Simulation summary

At the binary-encounter-Bethe (BEB) theory on G0W0 levels//ωB97X-D3(BJ) level, gaseous Sc(NMe2)2(OH) (name: bis(dimethylamido)(hydroxo)scandium) (remark: not checked against measurements) shows a σ_ion (total, electron impact, 50 eV) of 22.7 Å², a σ_ion (total, electron impact, 70 eV) of 24.0 Å², a σ_ion (total, electron impact, 100 eV) of 23.4 Å², a σ_ion (total, electron impact, 200 eV) of 18.7 Å², a σ_ion (total, electron impact, 500 eV) of 11.0 Å² and a σ_ion (total, electron impact, 1000 eV) of 6.70 Å².
According to r²SCAN+rVV10 on rev-vdW-DF2 geometries, an ordered monolayer of the carboxylic acid C11H5F17O2 (R-COOH → RCOO* + ½ H2, R = 1H,1H,2H,2H-perfluorodecyl) on clean nickel (111) surface (2.75 molecules per square nanometre, with 1 in the computational cell) (remark: not checked against measurements) has a grafting energy per molecule from the vapour onto the ungrafted surface (favourable when negative) of -1.79 eV and a work function of the surface without the monolayer of 5.01 eV.
At the ωB97X-D3(BJ) level, the pre-reactive complex for the protonolysis reaction Al(CH3)(NH2)Cl + NH3 → Al(NH2)2Cl + CH4 in the gas phase (singlet state) shows an Al–C distance (bond broken in the reaction) of 1.95 Å, an Al-C Mayer bond order (bond broken by the reaction) of 1.09, a H–N distance (bond broken in the reaction) of 1.02 Å, a H-N Mayer bond order (bond broken by the reaction) of 0.96, an Al–N separation for the bond created by the reaction of 2.05 Å and a Mayer bond order of the new Al–N bond made by the reaction of 0.53.
At the r2SCAN level, a substitutional carbon impurity at the oxygen site in ferroelectric orthorhombic HfO2 (O site with Hf coordination number 4 and average bond distance 2.18 Å, supercell moment 1 μB for charge -1, 0 μB for charge -2) (remark: from an extrapolated curve; such barriers missed their lab check, and real ones can be far lower) shows a classical barrier for hole capture at charge state -2 (configuration-coordinate diagram) of 0.56 eV.
According to HSE06 + transition-state theory with r²SCAN prefactors, interstitial H in amorphous In2O3 (180-atom sample no. 7) (remark: a learned potential made the glass; the activation energy is too high, to judge by measurements) has a log10 of the defect diffusivity in cm²/s, charge +1, 100 °C of -17.0, a log10 of the defect diffusivity in cm²/s, charge +1, 200 °C of -13.9, a log10 of the defect diffusivity in cm²/s, charge +1, 300 °C of -11.9 and a log10 of the defect diffusivity in cm²/s, charge +1, 400 °C of -10.4.
At the DD-RSH-CAM level, a substitutional barium impurity at the zinc site in ordered Mg0.5Zn0.5Se [P-4m2, No. 115] (chemically ordered alloy) (remark: a lower state may be missing) shows a (2+/0) thermodynamic transition level above the valence band edge of 0.45 eV and a (2+/0) thermodynamic transition level below the conduction band edge of 3.31 eV.
At the PBEsol level, the band of the Si-O stretch of OH bonded to Si (mixed with the bend of OH bonded to Si; motion of the slab's own bonds; 5 modes per cell) at the reacting site before the step O-H* + RuCp2 → O-Ru(C5H5)* + CpH on α-cristobalite SiO2(101) with 4.9 single silanols per nm² (1.6 nm² cell) (remark: such values missed their lab check in r2SCAN+rVV10) shows an intensity-weighted harmonic frequency ΣI_iω_i/ΣI_i of 905 cm^-1.
According to HSE06 ΔSCF on r²SCAN+rVV10 geometries, a Mo atom (bonded to 6 C, and to Ga of the surface) of intact adsorbed Mo(CO)6 on bare β-Ga2O3 (010) surface (at a coverage of 0.73/nm²) (remark: its lab check passed, but had no case like this; the surface is metastable, as it has a lower form; its calibration, in a metal, may not carry over; less sure for a transition metal in a compound) has a Mo 3d5/2 BE (vs. E_vac of the adsorbate-free surface, one-point calibration to experiment) of 235.07 eV.